Calculated properties

compound  symmetry  method  m_e* [m₀]
CN4Na4Si  C2/m, No. 12  AM05  0.58